Simulation summary

Crystal, Symmetry, System, Theory, Remark, Highest optical phonon frequency at Γ [1/cm]
Ru4Al3Ge, Pmmm, -, GGA-PBEsol, without LO-TO splitting, 355
YMgZnAl, F-43m, pressurized to 1.5 GPa, HSE, without LO-TO splitting, 267
Sr2Pt3Ge, R-3m, -, HSE, without LO-TO splitting, 182
Sn2Si3C4Ge, R3m, -, r²SCAN, without LO-TO splitting, 813
BaCaAg4S4, C2/m, -, r²SCAN, without LO-TO splitting, 275
BaCuSiGe2, I4mm, -, PET-OMat-S (machine-learned potential), without LO-TO splitting, 274
HfTaN, Pmn21, -, MACE-MPA-0 (machine-learned potential), without LO-TO splitting, 494
Sr2CuO2Br, R-3m, -, r²SCAN, without LO-TO splitting, 649
PdCu4Sb, F-43m, "[001], [110] shear strain component = +1.12%", GGA-PBEsol, without LO-TO splitting, 336
Ca2FeCo3Si2P2, C2, -, GGA-PBEsol, without LO-TO splitting, 413
AlSeCl7, P1, pressurized to 4 GPa, r²SCAN+D3(BJ), without LO-TO splitting, 559
CdInAsS, R3m, -, PET-MAD-S 1.6 (machine-learned potential), without LO-TO splitting, 267